Crystal & Symmetry & Case & Theory & Remark & Result \\
\hline
BeHg$_{3}$S$_{4}$ & I$\bar{4}$2m, tetragonal & (100) slab, film thickness 11.2 Å & N12 & - & ionisation energy 6.11 eV \\
ordered CdS$_{0.2}$Se$_{0.4}$Te$_{0.4}$ & Cm, monoclinic & (010) slab, film thickness 8.8 Å & DFT-r2SCAN & - & calculated energy gap 1.81 eV \\
CrCs$_{2}$I$_{6}$Li & P$\bar{3}$m1, trigonal & neutral Cs monovacancy, 30-atom supercell & DFT-r2SCAN & doubtful: the moment doesn't fit the electron count, so bands are partly filled on this k-mesh & net spin magnetic moment per cell 9.738 μB; largest atomic spin magnetic moment 3.172 μB \\
As$_{2}$SeTe$_{2}$ & - & Te-site Sb in a sheet, 1 of 24 replaced & DFT-PBEsol & - & calculated largest eigenvalue gap in the neighborhood of the Fermi level 0.770 eV; calculated gap between the highest occupied and lowest unoccupied levels 0.000 eV \\